aqueous cleavage of the Si-Si bond of SiF3-SiH2PH2 (a cluster model of phosphorus-doped silicon) by water, microsolvated by 3 additional waters, in pure water, associative channel
functional: DLPNO-CCSD(T)/CBS//B3LYP-D4 plus ωB97M-V/SMD solvation
remark: this method missed its lab check
Gibbs energy barrier at 25 °C (largest rise from the reactants or any minimum reached first): 100.6 kJ/mol
log10 of the Eyring rate per bond in s⁻¹ (25 °C, in pure water): -4.8

homogeneous gas reaction in which Ir(CH2CHCH2)(CO)3 and Zn(C2H5)2 swap ligands to yield Ir(C2H5)(CO)3 and Zn(CH2CHCH2)(C2H5)
functional: ωB97X-D3(BJ)
Ir-C distance (reacting bond in the first reactant): 2.13 Å
Ir-C Mayer bond order (reacting bond in the first reactant): 1.79
Hirshfeld charge on the Ir in the first reactant: 0.07 e
Zn-C distance (reacting bond in the second reactant): 1.96 Å
Zn-C Mayer bond order (reacting bond in the second reactant): 0.97
Hirshfeld charge on the Zn in the second reactant: 0.48 e

amorphous GaZnO_x (Ga/Zn = 5/1), O atom (neighbours Ga at 1.95 Å (which has 5 O), Ga at 1.97 Å (5 O), Ga at 2.09 Å (5 O), Zn at 2.21 Å (5 O)), defect-free, melt-quenched sample 1, broadened by 1 eV, energy scale aligned to the experimental peak of ZnO
functional: r²SCAN with a full core hole
remark: not checked against measurements; a learned potential made the glass
peak cross-section of the O K-edge absorption (1st of 2 peaks): 1.20 Mb
peak cross-section of the O K-edge absorption (2nd of 2 peaks): 0.85 Mb

antipolar orthorhombic (Pbca) Hf0.5Zr0.5O2 co-doped with 12.5 cat.% Al and 6.25 cat.% Mo, fully relaxed, single Hf13Zr13Al4Mo2O64 SQS
functional: DFT (PBEsol)
remark: not checked against measurements
energy relative to the polar Pca21 phase: 25.3 meV per formula unit

α-aluminum(III) oxide in R-3c, No. 167, Cu substitutional on Al (Cu_Al), N↑ − N↓ equivalent to 1 μB at q = -1 and 0 μB at q = -2
functional: HSE06 hybrid DFT
remark: from an extrapolated curve; such barriers missed their lab check, and real ones can be far lower
classical capture barrier from the configuration-coordinate curves (hole capture at charge -2): 2.24 eV

diffusion of the pair of substitutional P and a vacancy on Si sites along the Σ11 (113)[1-10] symmetric tilt grain boundary in fluorite NiSi2
functional: RPBE
remark: not checked against measurements
migration barrier (along [1-10]): 1.28 eV
migration barrier (along [33-2]): 1.90 eV
migration barrier in the easiest direction minus the bulk's: 0.00 eV
migration barrier in the easiest direction minus the bulk's, plus the segregation energy: -0.85 eV

surface reaction Rh(CH2CHCH2)(CO)2(ads) → Rh(CH2CHCH)(CO)2(ads) + H(ads) on Al/Rh-terminated RhAl(110) initially covered with CH3CH(CH2)CH3 at 2.0 per nm², 1.01 nm² surface supercell
functional: optB88-vdW//rev-vdW-DF2
remark: the same calculation in rev-vdW-DF2 missed its lab check on clean surfaces' barriers; the barrier may be too high, as the path starts above the reactants' lowest state
energy of the transition state relative to the gas-phase reactant: -2.02 eV
energy of the transition state less that on the clean surface, both relative to the gas: -0.32 eV

atomic Cl adsorbed on Ni/Si-terminated NiSi(111) precovered with 0.6 iPr-dad per nm², 1.54 nm² cell, iPr-dad: 1,4-diisopropyl-1,4-diazabutadiene
functional: r²SCAN+rVV10//rev-vdW-DF2
remark: the same calculation in rev-vdW-DF2 missed its lab check on clean surfaces; the clean surface's cell may differ in width
change in adsorption energy from the clean surface (positive if weaker): -0.07 eV

hydrolysis of the Si–O bond in the SiO2 cluster model SiF3-OSi(OH)3 by H2O in aqueous solution, no added explicit waters, c(etchant) = 1 mol dm⁻³, via an associative pathway
functional: r²SCAN-D4/SMD//B3LYP-D4
remark: this method missed its lab check
Gibbs energy of the product complex relative to the separated reactants (25 °C): 16.9 kJ/mol

Y-doped polar orthorhombic HfO2 (Pca2₁) with Y on 6.25% of cation sites and charge-compensating vacancies on 1.56% of O sites, (001) film biaxially strained by -2%, one Hf30Y2O63 SQS, P reversal in 32 f.u., lowest path found, path unconstrained
functional: HSE06 on r²SCAN+rVV10 geometries
calculated band gap (at the transition state): 5.11 eV

amorphous oxide with a metal composition of In:Ga:Zn = 3:2:1, O atom (bonded to 1 In and 2 Ga; 2.83 Å from the defect) at an O vacancy (charge 0; the missing O was bonded to 1 In, 1 Ga and 1 Zn; nearest metals Zn at 1.6 Å, Ga at 1.6 Å, In at 2.2 Å, Ga at 3.2 Å and Ga at 3.7 Å)
functional: HSE06 on r²SCAN geometries
remark: such values missed their lab check; a learned potential made the glass
quadrupole coupling C_Q of ¹⁷O: 5.94 MHz

a single W adatom on Pt(111) under 1.5% of biaxial tension
functional: DFT (PBEsol)
remark: the same calculation in r2SCAN+rVV10 missed its lab check on metal adatoms
adsorption energy from the free atom (negative if bound): -7.446 eV

cubic Sc2O3 in Ia-3, interstitial Ti
functional: G0W0@r²SCAN + r²SCAN relaxation energies
remark: a lower state may be missing; less sure for a partly filled d or f shell; a charge may not be stable; the host's gap may be too narrow; a doubtful quasiparticle; not converged with the cell's size; not checked against measurements
transition level above valence band (-1/-2): 6.05 eV

gaseous CoCl2(CO)3
functional: ωB97M-V//ωB97X-D3(BJ)
energy of the quartet relative to the doublet: 11.1 kJ/mol

luzonite Ga3AlAs4, Ta substitutional on Ga (Ta_Ga), ordered alloy
functional: HSE06 hybrid DFT
remark: spin-orbit coupling matters here, and is left out; less sure for a partly filled d or f shell
transition level above valence band (+1/0): 0.72 eV
transition level below conduction band (+1/0): 0.95 eV

SiO2-on-silicon system with (001) substrate orientation, O atom (bonded to 2 Si at 1.62 Å with an angle of 132°; 3.2 Å from the defect's centre; 3.0 Å into the amorphous SiO2 from the interface) at a Si dangling bond (backed by three Si, a model of the Pb1 centre) with added CH3 (charge 0; 0.5 Å into the amorphous SiO2 from the interface) in a stack
functional: HSE06 ΔSCF
remark: atoms' shifts narrowly missed their lab check; one small model of the interface
core-level O 1s binding-energy shift (relative to the same atom without the defect): -0.02 eV

amorphous InGaZnO4 with 6.9 OH per nm², band of the O-H stretch of weakly hydrogen-bonded OH bonded to Ga and In (one mode per cell) at the reacting site after the step O-Si(SiCl3)Cl2* + H2O → O-Si(SiCl3)Cl(OH)* + HCl (earlier: Si2Cl6 binds at O-H and loses Cl as HCl; SiCl3 = trichlorosilyl), 1.2 nm² cell
functional: DFT (PBEsol)
remark: one small patch, and a learned potential made the glass; another conformer than in r2SCAN+rVV10; the product may have lower forms
mean length of the stretching bonds: 0.985 Å

NbSi2 (niobium disilicide) in P6222, No. 180, La substitutional on Si (La_Si)
functional: r2SCAN meta-GGA
Bader charge of La: 0.75 e
magnetic moment of La: 0 μB
relaxation volume: 18.8 Å³
shortest La-Nb distance: 2.74 Å
shortest La-Si distance: 2.85 Å

Al2O3 on InGaZnO4 (both amorphous), added S atom (bonded to 3 Al at 2.16 to 2.29 Å; 5.3 Å into the amorphous Al2O3 from the interface) at an O vacancy with added S (charge 0; 5.3 Å into the amorphous Al2O3 from the interface) in a stack
functional: PBEsol ΔSCF on HSE06 geometries
remark: atoms' shifts narrowly missed their lab check; one small model of the interface
core-level S 2p3/2 binding energy (on a scale that puts the mean O 1s line of the amorphous Al2O3 at 531 eV, calibrated to one measured line of each element): 161.41 eV

alpha-quartz SiO2 in P3221, C on Si's site next to Hf on Si's site, charge +1, spin 1/2, about C1 symmetry, nucleus: Si with 4 O at 1.61 to 1.62 Å, 3.94 Å from the atom with the most spin
functional: DD-PBE0 on HSE06 geometries
net spin on the atom (in its Voronoi cell): 0.000 electrons

O vacancy occupied by a single H atom in amorphous In-Ga-Mg-O (In:Ga:Mg = 1:1:1), average over sites
functional: HSE06 (relaxed in HSE06) + transition-state theory with r²SCAN prefactors
remark: a learned potential made the glass; not checked against measurements
log10 of the lowest-barrier hop's rate per second (charge +1, from H on metal to a hydroxyl, at 100 °C): -0.6
log10 of the lowest-barrier hop's rate per second (charge +1, from H on metal to a hydroxyl, at 250 °C): 3.3
log10 of the lowest-barrier hop's rate per second (charge +1, from H on metal to a hydroxyl, at 400 °C): 5.6

amorphous In2O3, O atom (bonded to 4 In; 2.69 Å from the defect) at interstitial H (charge -1; as H on metal; nearest metals In at 2.0 Å, In at 2.1 Å, In at 2.4 Å, In at 2.8 Å and In at 3.3 Å)
functional: HSE06 on r²SCAN geometries
remark: such values missed their lab check; a learned potential made the glass; usually not the lowest form at this charge
quadrupole coupling C_Q of ¹⁷O: 3.35 MHz

hydroxylated (-111) facet of m-HfO2 bearing 2.3 terminal and 2.3 bridging OH groups plus 2.3 adsorbed H2O per nm², C atom (bonded to H and 2 C; one of 3 alike) of intact adsorbed pyridine, adsorbate coverage of 0.76 per nm²
functional: PBEsol ΔSCF on r²SCAN+rVV10 geometries
remark: not checked against measurements
core-level C 1s binding-energy shift (relative to C bonded to H and 2 C in gaseous pyridine, a mean over 3 such atoms): -0.23 eV

β-Si3N4(0001) with 6.0 NH2 and 6.0 NH per nm², etch step (*N)2SiF2 + H2O(g) + H2O(g) → (*N)SiF2(OH) + *NH + H2O(g) (H2O breaking the Si-N back bond, with a second H2O as the proton's relay; once the site has reacted with 1 HF; the site also has a dative bond to *NH2), 1.50 nm² cell
functional: r²SCAN+rVV10
highest occupied level of the slab (before the step, relative to vacuum): -4.58 eV
lowest unoccupied level of the slab (before the step, relative to vacuum): -0.71 eV

a single Ir adatom at a B step (with a triangular microfacet), with Sn in every second site of its edge, of Ir(111)
functional: DFT (PBEsol)
remark: the same calculation in r2SCAN+rVV10 missed its lab check on barriers; the adatom is metastable, as it's lower once it enters or rearranges the surface; the added element's arrangement is assumed
barrier for descending the step by exchange, from its upper edge: 0.401 eV
Ehrlich-Schwoebel barrier by exchange (descent saddle less terrace saddle): -0.002 eV

amorphous In-Ga-Zn oxide (In:Ga:Zn = 10:1:1), metal atom (of those within 4 Å) whose 1s level changes most at interstitial H (charge +1)
functional: r²SCAN ΔSCF
remark: not checked against measurements; a learned potential made the glass; without the cell's charged background, about 0.2 eV higher per unit of positive charge; some sites aren't minima in HSE06; some sites include a lasting rearrangement of the glass
core-level In 3d binding-energy shift (relative to its element's mean in the defect-free film, mean over 22 sites where that is In): 0.10 eV
core-level In 3d binding-energy shift (relative to its element's mean in the defect-free film, lowest of 22 sites where that is In): -0.34 eV
core-level In 3d binding-energy shift (relative to its element's mean in the defect-free film, highest of 22 sites where that is In): 0.57 eV
core-level In 3d binding-energy shift (relative to its element's mean in the defect-free film, mean over the 8 sites where it's bonded to 5 O): 0.19 eV
core-level In 3d binding-energy shift (relative to its element's mean in the defect-free film, mean over the 13 sites where it's bonded to 6 O): 0.03 eV

Ge(100)-(2×1), with one Br on each dimer atom, etch step (*Ge)GeBr3 + Cl2(g) → *GeCl + GeBr3Cl(g) (Cl2 breaking the last Ge-Ge back bond; once the site has reacted with 2 Br2), 1.28 nm² cell
functional: r²SCAN+rVV10
remark: includes the strain of a crowded layer; its k-points omit Γ, so the gap may be too wide
calculated gap of the thin slab with its surface states (before the step): 1.08 eV

bond-breaking step that turns adsorbed CHCHCHCHC into adsorbed CCHCHCHC plus hydrogen adatom on Al/Ru-terminated RuAl(110)
functional: rev-vdW-DF2
C-H distance in the transition state (breaking bond): 1.42 Å
magnitude of the transition state's imaginary frequency (rigid slab): 470 cm-1
net Bader charge on the adsorbate in the transition state: -1.30 e

hydrogenated silicon-rich silicon nitride (SRN, a-SiN:H, H atomic fraction 13%) represented by Si52N56H16, reaction Si-Si + NH3 → Si-NH2 + H-Si of one molecule with one Si-Si bond, typical-bond average, N = 3
functional: PBE0-D3(BJ) on r²SCAN+rVV10 geometries
remark: barely checked against measurements; the glass is a bond-switching model; probably about 0.2 eV too low, to judge by coupled cluster on molecules; many such bonds gave no path; at some sites a higher saddle may lie on the way; at some sites it includes the molecule's move from another atom, where it may react more easily
activation barrier (from the molecule's lowest state beside the bond): 1.99 eV

HfZrO4 (hafnium zirconate) in Pc, No. 7, Ta substitutional on Hf (Ta_Hf), polar orthorhombic phase, Hf and Zr in alternate (001) planes, charge -1, spin 1, about C1 symmetry, nucleus: O with 2 Zr at 2.03 to 2.17 Å and 1 Hf at 2.10 Å, 3.57 Å from the atom with the most spin
functional: r²SCAN on HSE06 geometries
remark: in a test radical the isotropic part was over 25% off the all-electron value
isotropic ¹⁷O hyperfine coupling a: -6.01 MHz
axial ¹⁷O hyperfine coupling b (A∥ = a + 2b): -1.18 MHz

cubic Y2O3 in Ia-3, Al on Y's site next to a vacancy of O, charge 0, on the Y site with 6 O at 2.25 to 2.33 Å, atom: Y with 5 O at 2.22 to 2.30 Å, 2.3 Å from the defect
functional: r2SCAN meta-GGA
Bader charge of Y (ground state): 2.05 e
change in the Bader charge of Y (from the perfect crystal): -0.15 e

amorphous Ga-Zn oxide (Ga:Zn = 1:5), O atom (neighbours Zn at 1.90 Å (which has 4 O), Zn at 1.91 Å (3 O), Zn at 1.94 Å (4 O), Zn at 2.07 Å (4 O); 3.23 Å from the defect) at an O vacancy holding two H (charge 0; as two H on metals; the missing O was bonded to 1 Ga and 3 Zn; nearest metals Ga at 1.8 Å, Zn at 2.0 Å, Zn at 2.7 Å, Zn at 2.8 Å and Zn at 3.1 Å)
functional: r2SCAN meta-GGA
remark: not checked against measurements; a learned potential made the glass; with the core hole its sign may differ
initial-state O 1s binding-energy shift (relative to its element's mean in the defect-free film): -0.07 eV
initial-state O 1s binding-energy shift (relative to the same atom without the defect): 0.36 eV